- hafnium(IV) oxide (HfO2) in #29, Al_{Hf}-F_{O} associate, charge +1, spin 1/2, on the O site with 3 Hf at a mean 2.10 Å, about C1 symmetry, nucleus: F with 2 Hf at 2.10 to 2.24 Å and 1 Al at 2.32 Å, part of the defect, 2.92 Å from the atom with the most spin: HSE06 (remark: a lower, rearranged state exists; the electron may be partly the host's own; in a test radical the isotropic part was over 25% off the all-electron value) isotropic ¹⁹F hyperfine coupling a -8.50 MHz, axial ¹⁹F hyperfine coupling b (A∥ = a + 2b) 1.72 MHz